Calculated properties

Formula; Symmetry; System; Functional; Remark; Result
Cu2NiSn; Pm, #6; +0.5% uniaxial strain along [100]; PBEsol; -; "near-Fermi-level density of states (DOS, window half-width ≈ 0.2 eV) 0.445 states/eV per atom; elastic strain energy 0.093 meV atom⁻¹; tension-positive uniaxial stress 0.556 GPa"
MnFeCo; I4mm, #107; -1% uniaxial strain along [100]; PBE; -; "near-Fermi-level density of states (DOS, window half-width ≈ 0.2 eV) 1.165 states/eV per atom; mean Fermi speed 2.788 10⁵ m/s; DOS spin polarization near EF 36.00 %; maximum spin magnetic moment on a single atom 2.357 Bohr magnetons"
CaCu2P2; I4/mmm; -; PBE+D3(BJ); -; near-Fermi-level density of states (DOS, window half-width ≈ 0.2 eV) 0.317 states/eV per atom
PtNiSi2; Pmc21, #26; -3.6% uniaxial strain along [010]; PBEsol; -; "near-Fermi-level density of states (DOS, window half-width ≈ 0.2 eV) 0.213 states/eV per atom; elastic strain energy 10.52 meV atom⁻¹; tension-positive uniaxial stress -7.061 GPa"
W; Im-3m; -; WC; -; "near-Fermi-level density of states (DOS, window half-width ≈ 0.2 eV) 0.454 states/eV per atom; mean Fermi speed 8.202 10⁵ m/s"
TaNb2VC2; Cm, #8; -; WC; -; near-Fermi-level density of states (DOS, window half-width ≈ 0.2 eV) 0.384 states/eV per atom
TiS; P63/mmc; -; optB88-vdW; -; "near-Fermi-level density of states (DOS, window half-width ≈ 0.2 eV) 0.628 states/eV per atom; mean Fermi speed 2.617 10⁵ m/s"
Cu3In5; Pm, #6; -0.5% biaxial strain in the (001) plane; PBEsol; -; "near-Fermi-level density of states (DOS, window half-width ≈ 0.2 eV) 0.350 states/eV per atom; elastic strain energy 0.414 meV atom⁻¹; avg. in-plane stress (+ = tension) -0.487 GPa"
HfTaC2; P4/mmm, #123; -; PBEsol; -; "near-Fermi-level density of states (DOS, window half-width ≈ 0.2 eV) 0.268 states/eV per atom; mean Fermi speed 8.021 10⁵ m/s"
ScPdZn; Cmcm, #63; -; PBE; -; near-Fermi-level density of states (DOS, window half-width ≈ 0.2 eV) 0.598 states/eV per atom
CeNiSi2; Cmcm; -2% biaxial strain in the (001) plane; PBE+rVV10L; -; near-Fermi-level density of states (DOS, window half-width ≈ 0.2 eV) 1.047 states/eV per atom
Tl2WCl6; Fm-3m, #225; -; PBEsol; -; "near-Fermi-level density of states (DOS, window half-width ≈ 0.2 eV) 1.031 states/eV per atom; modulus of rigidity (Hill average) 9.65 GPa; Young's modulus (Voigt–Reuss–Hill average) 25.40 GPa; C11 31.27 GPa; C12 18.89 GPa; C44 12.99 GPa"
Ge2Mn2O5; P-3m1, #164; -; LDA; -; "near-Fermi-level density of states (DOS, window half-width ≈ 0.2 eV) 0.469 states/eV per atom; DOS spin polarization near EF -68.39 %; maximum spin magnetic moment on a single atom 2.506 Bohr magnetons"
HfWN2; P-6m2, #187; -2.4% biaxial strain in the (0001) plane; PBEsol; -; "near-Fermi-level density of states (DOS, window half-width ≈ 0.2 eV) 0.198 states/eV per atom; mean Fermi speed 3.176 10⁵ m/s"
Ga2CO; P3m1, #156; -1% uniaxial strain along [11-20]; PBEsol; -; "near-Fermi-level density of states (DOS, window half-width ≈ 0.2 eV) 0.123 states/eV per atom; elastic strain energy 0.650 meV atom⁻¹; tension-positive uniaxial stress -1.730 GPa"
HfPtSe4; C2/m, #12; -; LDA; -; near-Fermi-level density of states (DOS, window half-width ≈ 0.2 eV) 0.191 states/eV per atom
TiWN2; R-3m; at 1.5 GPa; LDA; -; "near-Fermi-level density of states (DOS, window half-width ≈ 0.2 eV) 0.521 states/eV per atom; mean Fermi speed 6.073 10⁵ m/s"
Sn2SbAuTe5; P3m1, #156; -; PBE; -; near-Fermi-level density of states (DOS, window half-width ≈ 0.2 eV) 0.526 states/eV per atom
CoCuAl2; R3m; +2% biaxial strain in the (10-10) plane; PBE; -; "near-Fermi-level density of states (DOS, window half-width ≈ 0.2 eV) 0.764 states/eV per atom; mean Fermi speed 3.112 10⁵ m/s; DOS spin polarization near EF -47.97 %; maximum spin magnetic moment on a single atom 1.131 Bohr magnetons; elastic strain energy 5.096 meV atom⁻¹; avg. in-plane stress (+ = tension) 3.124 GPa"
SbB3N4; Imm2, #44; -; rVV10; -; near-Fermi-level density of states (DOS, window half-width ≈ 0.2 eV) 0.210 states/eV per atom
Ti4C3; R3m; +1% uniaxial strain along [0001]; PBEsol; -; "near-Fermi-level density of states (DOS, window half-width ≈ 0.2 eV) 0.393 states/eV per atom; elastic strain energy 0.901 meV atom⁻¹; tension-positive uniaxial stress 2.675 GPa"
Co2PtAl4; Cm, #8; -; r²SCAN+rVV10; -; "near-Fermi-level density of states (DOS, window half-width ≈ 0.2 eV) 0.299 states/eV per atom; DOS spin polarization near EF -20.78 %; maximum spin magnetic moment on a single atom 1.108 Bohr magnetons"
TaRuCoAl; P4mm; -; PBE; -; "near-Fermi-level density of states (DOS, window half-width ≈ 0.2 eV) 0.576 states/eV per atom; mean Fermi speed 3.154 10⁵ m/s"
HfTi2VN4; P2/m; on the lattice of HfTi2NbN4; PBE; -; "near-Fermi-level density of states (DOS, window half-width ≈ 0.2 eV) 0.439 states/eV per atom; DOS spin polarization near EF -5.57 %; maximum spin magnetic moment on a single atom 1.308 Bohr magnetons"
Fe2BSb; P21, #4; -; r²SCAN; -; "near-Fermi-level density of states (DOS, window half-width ≈ 0.2 eV) 0.434 states/eV per atom; DOS spin polarization near EF -43.47 %; maximum spin magnetic moment on a single atom 2.635 Bohr magnetons"
cubic perovskite BaNbO3; Pm-3m; -2% biaxial strain in the (001) plane; PBE; -; "near-Fermi-level density of states (DOS, window half-width ≈ 0.2 eV) 0.246 states/eV per atom; elastic strain energy 13.49 meV atom⁻¹; avg. in-plane stress (+ = tension) -8.096 GPa"
ordered Hf0.5Zr0.5N; P4/nmm, #129; -; LDA; -; near-Fermi-level density of states (DOS, window half-width ≈ 0.2 eV) 0.301 states/eV per atom
ordered Hf0.4Zr0.6N; C2/m, #12; +1.5% shear strain between [001] and [010]; r²SCAN; -; near-Fermi-level density of states (DOS, window half-width ≈ 0.2 eV) 0.309 states/eV per atom
MoReS2Te2; P-6m2, #187; -; PBE+D3(BJ); -; near-Fermi-level density of states (DOS, window half-width ≈ 0.2 eV) 0.358 states/eV per atom
HfTiN2; P4/mmm; -0.5% biaxial strain in the (100) plane; PBEsol; -; "near-Fermi-level density of states (DOS, window half-width ≈ 0.2 eV) 0.387 states/eV per atom; mean Fermi speed 7.763 10⁵ m/s; elastic strain energy 1.016 meV atom⁻¹; avg. in-plane stress (+ = tension) -3.067 GPa"
ordered Mg0.5Zn0.5Se; P4/mmm, #123; +6.75% shear strain between [110] and [001]; LDA; doubtful; near-Fermi-level density of states (DOS, window half-width ≈ 0.2 eV) 0.161 states/eV per atom
V3Sb2; R-3m, #166; -2% biaxial strain in the (0001) plane; r²SCAN; -; "near-Fermi-level density of states (DOS, window half-width ≈ 0.2 eV) 0.734 states/eV per atom; elastic strain energy 14.33 meV atom⁻¹; avg. in-plane stress (+ = tension) -6.781 GPa"